DFT results

When atomic F adsorbed on TiN(111), with a full layer of O in the places of the next N, and H on one O in three (adsorbate loading of 1.08 per nm²) is calculated with RPBE (remark: an idealized termination; a bond of the surface opens), the shortest bond from adsorbate F to surface Ti is 1.80 Å.

We ran rev-vdW-DF2 on atomic F adsorbed on Si/Ti-terminated C54-TiSi2(131) (axes a < b < c) and found that its shortest F–Ti bond length between adsorbate and surface is 1.79 Å.